DFT results

Within DFT-HSE06, A15 V3Sn (-0.5% uniaxial strain along [110]) (remark: without LO-TO splitting) is found to have a top optical phonon of 270 cm⁻¹.

In3Al2P3As2 [Imm2] (-2% biaxial strain in the (001) plane) was studied in PET-MAD-S 1.6 (machine-learned potential) (remark: without LO-TO splitting), where its top optical phonon equals 434 cm⁻¹.

Ti2Se3 [R-3c] (+1% biaxial strain in the (0001) plane) was studied in MACE-MPA-0 (machine-learned potential) (remark: without LO-TO splitting), where its top optical phonon equals 200 cm⁻¹.

Within PET-OMat-S (machine-learned potential), orthorhombic W-Co compound WCo2 [Immm] (remark: without LO-TO splitting) is found to have a top optical phonon of 229 cm⁻¹.